Calculated properties

amorphous InGaZnO4 cooled from the melt at 3 K/ps, O atom (bonded to 2 In and 1 Ga; 2.77 Å from the defect) at interstitial H (charge +1; as a hydroxyl; nearest metals Zn at 2.3 Å, Ga at 2.4 Å, Zn at 2.4 Å, In at 2.6 Å and Zn at 2.7 Å) by HSE06 on r2SCAN geometries (remark: such values missed their lab check; a learned potential made the glass) => quadrupole coupling C_Q of ¹⁷O 4.47 MHz